formula, space group, case, functional, remark, result
beta-Si3N4, P63/m, "Al on Si's site next to a vacancy of N, charge 0, on the N site with 3 Si at 1.73 Å, atom: Si with 3 N at 1.73 to 1.75 Å, 1.7 Å from the defect", HSE06 ΔSCF on r²SCAN geometries, such values missed their lab check; the frozen core may make Si's shifts 10 to 20% too large, Si 2p binding energy shift with respect to the pristine bulk 0.02 eV
clean monoclinic ZrO₂(1̄11) surface, -, "C atom (bonded to 3 H and C; one of 2 alike) of intact adsorbed acetylacetone (enol), at a coverage of 0.75/nm²", r²SCAN ΔSCF on r²SCAN+rVV10 geometries, "its lab check passed, but had no case like this; at best metastable, as a reacted form is lower", "C 1s binding energy (referenced to the vacuum level of the adsorbate-free surface, calibrated to one measured line) 289.83 eV"